Computed values

## Cs₃Mg₂Cl₇ (space group I4/mmm, tetragonal)
HSE06 hybrid DFT results
calculated direct band gap: 6.24 eV

## KNaB2O4 (space group R-3)
HSE06 hybrid DFT results
calculated direct band gap: 5.92 eV

## KP₈ (space group P2/c, monoclinic)
HSE06 hybrid DFT results
calculated direct band gap: 2.28 eV

## SrAl2As2 (space group P63/mmc)
HSE06 hybrid DFT results
calculated direct band gap: 1.42 eV